formula	case	theory	remark	E_th (thermochemical, 0 K) [eV]
the gas-phase dissociative electron attachment e⁻ + P(SH)3 → P(SH)2⁻ + SH	-	B2GP-PLYP-D3(BJ)//ωB97X-D3(BJ)	not checked against measurements	0.91
gas-phase dissociative electron attachment e⁻ + SiCl2(NHMe2) → SiCl(NHMe2) + Cl⁻	-	B2GP-PLYP-D3(BJ)//ωB97X-D3(BJ)	not checked against measurements	0.91
the gas-phase dissociative ionization e⁻ + HfF3(NH3) → HfF2(NH3) + F⁺ + 2 e⁻	-	r2SCAN-D4//ωB97X-D3(BJ)	not checked against measurements; the spin-orbit correction may lower a closed shell slightly too much	24.41
the gas-phase dissociative ionization e⁻ + SiCl3(OPh) → SiCl2(OPh)⁺ + Cl + 2 e⁻	-	B2GP-PLYP-D3(BJ)//ωB97X-D3(BJ)	not checked against measurements	11.95
gas-phase dissociative electron attachment e⁻ + TiCl2(OEt) → TiCl2 + OEt⁻	-	CCSD(T)//ωB97X-D3(BJ)	not checked against measurements	3.14
gas-phase dissociative ionization e⁻ + MoCp2Me2 → MoCp2Me⁺ + CH3 + 2 e⁻	-	ωB97M-V//ωB97X-D3(BJ)	not checked against measurements; a ground state's spin is unsure	7.67
dissociative electron attachment to gas-phase MnF yielding F⁻ and Mn	-	PBE0-D3(BJ)//ωB97X-D3(BJ)	not checked against measurements	1.52
the gas-phase dissociative electron attachment e⁻ + AlH2(NEtMe2) → AlH(NEtMe2) + H⁻	-	ωB97M-V//ωB97X-D3(BJ)	not checked against measurements	1.59
gas-phase dissociative electron attachment e⁻ + (SiMe2O)3 → C5H15O3Si3 (SMILES C[Si]1O[Si](C)(C)O[Si](C)(C)O1) + CH3⁻	parent molecule: hexamethylcyclotrisiloxane	ωB97M-V//ωB97X-D3(BJ)	not checked against measurements	4.12
gas-phase dissociative ionization e⁻ + CF3COMe → CF3 + CH3CO⁺ + 2 e⁻	parent molecule: 1,1,1-trifluoroacetone	B2GP-PLYP-D3(BJ)//ωB97X-D3(BJ)	this method's mean absolute error is over its lab check's limit	10.40
gas-phase dissociative ionization e⁻ + AlH(NMe3) → AlH + NMe3⁺ + 2 e⁻	-	PBE0-D3(BJ)//ωB97X-D3(BJ)	not checked against measurements	8.32
gas-phase dissociative ionization e⁻ + SiPhCl2 → SiCl2⁺ + Ph + 2 e⁻	-	ωB97M-V//ωB97X-D3(BJ)	not checked against measurements	11.96
the gas-phase dissociative ionization e⁻ + SiMeCl → SiMe⁺ + Cl + 2 e⁻	-	ωB97M-V//ωB97X-D3(BJ)	not checked against measurements	11.43
the gas-phase ion-pair formation e⁻ + Zn(NH2)2 → Zn(NH2)⁺ + NH2⁻ + e⁻	-	PBE0-D3(BJ)//ωB97X-D3(BJ)	not checked against measurements	10.97
gas-phase negative ion formation via e⁻ + TaCl3I → TaCl3 + I⁻	-	ωB97M-V//ωB97X-D3(BJ)	not checked against measurements; a ground state's spin is unsure; spin-contaminated	-0.19
gas-phase electron–MoOCl(NH2) collision process yielding the MoCl(NH2)⁺ fragment ion, a neutral O atom and 2 free electrons	-	CCSD(T)//ωB97X-D3(BJ)	not checked against measurements; some of this molecule's thresholds have a large triples correction; a ground state's spin is unsure	14.30